gaseous [In(NEt2)3]2 by PBE0-D3(BJ) => shortest centre–ligand In–N bond length 2.063 Å, longest In-N bond length, centre to ligand 2.259 Å, intrinsic atomic orbital (IAO) charge of the central In atom 0.96 e, Bader charge of the central In atom 1.65 e, distance between the two central atoms 3.307 Å
a-InGaZnO₄ cooled at a rate of 270 × 10¹² K/s, O atom (bonded to 1 In, 1 Ga and 1 Zn; to 1 In, 1 Ga and 2 Zn without the defect; 2.86 Å from the defect) at an O vacancy (charge 0; the missing O was bonded to 1 In and 2 Zn; nearest metals Zn at 1.4 Å, In at 1.7 Å, Zn at 1.8 Å, In at 3.2 Å and Zn at 3.5 Å) by LAK on r2SCAN geometries (remark: such values missed their lab check; a learned potential made the glass; the structure isn't a minimum in HSE06; the sign means little, as η is near 1) => ¹⁷O quadrupolar coupling constant C_Q -4.82 MHz